First-principles data

According to r2SCAN+rVV10, the reaction O-SiH2Me* + H2O → O-SiHMe(OH)* + H2 (co-reactant's ligand exchange; following O-H* + SiH3Me → O-SiH2Me* + H2; the grafted Si is bonded to one O of the surface) on OH-functionalized amorphous SiO2 (4.1 groups/nm²) (1.45 nm² supercell) (remark: one patch of a glass that a learned potential made) has a calculated thin-slab band gap with surface states for the starting surface of 6.16 eV, a calculated thin-slab Eg at the TS including surface states of 5.00 eV and a calculated post-reaction bandgap of the thin slab with surface states included and any volatile product desorbed of 6.05 eV.